Computed values

[ωB97X-D3(BJ)] the transition state of the gas-phase ligand exchange SiH2Cl2 + SiH4 → SiH3Cl + SiH3Cl, singlet path: Si-Cl distance (breaking bond) = 2.40 Å, Si-Cl Mayer bond order (breaking bond) = 0.58, Si-H distance (breaking bond) = 1.64 Å, Si-H Mayer bond order (breaking bond) = 0.45, Si-H distance (forming bond) = 1.59 Å, Si-H Mayer bond order (forming bond) = 0.49
[ωB97X-D3(BJ)] entrance-channel complex of the gas-phase RhCl3 + SiH3N(CH3)2 → Rh(N(CH3)2)Cl2 + SiH3Cl exchange reaction, singlet state: Si-Cl distance (bond that the reaction forms) = 3.36 Å, Si-Cl Mayer bond order (bond that the reaction forms) = 0.03
[ωB97X-D3(BJ)] transition state for gas-phase ligand exchange between SiCl(CH3)3 and GeH4 to give SiH(CH3)3 and GeH3Cl, along the singlet reaction coordinate: Si-Cl distance (breaking bond) = 2.68 Å, Si-Cl Mayer bond order (breaking bond) = 0.38, Ge-H distance (breaking bond) = 1.65 Å, Ge-H Mayer bond order (breaking bond) = 0.48, Si-H distance (forming bond) = 1.64 Å, Si-H Mayer bond order (forming bond) = 0.44
[ωB97X-D3(BJ)] an intermediate of the gas-phase ligand exchange IrCl(CO)3 + Si2H6 → IrH(CO)3 + SiH3SiH2Cl, singlet, whose only reacting bonds are the old Ir-Cl and the new Ir-H: Si-Cl distance (bond that the reaction forms) = 3.17 Å, Si-Cl Mayer bond order (bond that the reaction forms) = 0.08
[ωB97X-D3(BJ)] the product complex of the gas-phase ligand exchange ZrHCl3 + SiH4 → ZrH2Cl2 + SiH3Cl, singlet: Si-Cl distance (bond that the reaction forms) = 2.11 Å, Si-Cl Mayer bond order (bond that the reaction forms) = 0.93
[ωB97X-D3(BJ)] gas-phase insertion reaction of GeH2 with SiH2Cl2 giving GeH2ClSiH2Cl: Si-Cl distance (broken bond, in the product) = 3.57 Å, Si-Cl Mayer bond order (broken bond, in the product) = 0.04, Si-Ge distance (new bond in the product) = 2.36 Å, Si-Ge Mayer bond order (new bond in the product) = 0.93, Ge-Cl distance (new bond in the product) = 2.16 Å, Ge-Cl Mayer bond order (new bond in the product) = 0.98
[ωB97X-D3(BJ)] the transition state of the gas-phase oxidative addition Mo(C6H6)(CO)2 + SiH2Cl2 → Mo(SiH2Cl)(C6H6)Cl(CO)2, singlet path: Si-Cl distance (breaking bond) = 2.15 Å, Si-Cl Mayer bond order (breaking bond) = 0.85, Mo-Si distance (forming bond) = 2.83 Å, Mo-Si Mayer bond order (forming bond) = 0.32, Mo-Cl distance (forming bond) = 2.52 Å, Mo-Cl Mayer bond order (forming bond) = 0.48
[ωB97X-D3(BJ)] product complex of the gas-phase ligand exchange MoCp2Cl2 + Si2H6 → MoHCp2Cl + SiH3SiH2Cl, singlet state: Si-Cl distance (bond that the reaction forms) = 2.08 Å, Si-Cl Mayer bond order (bond that the reaction forms) = 1.05
[ωB97X-D3(BJ)] gas-phase oxidative addition of SiH2Cl2 to IrCl3 to form Ir(SiH2Cl)Cl4 (remark: a species has a lower, rearranged form; an atom bridges the metal and another atom in the product): Si-Cl distance (broken bond, in the product) = 3.97 Å, Si-Cl Mayer bond order (broken bond, in the product) = 0.03, Ir-Si distance (new bond in the product) = 2.42 Å, Ir-Si Mayer bond order (new bond in the product) = 0.68, Ir-Cl distance (new bond in the product) = 2.24 Å, Ir-Cl Mayer bond order (new bond in the product) = 0.99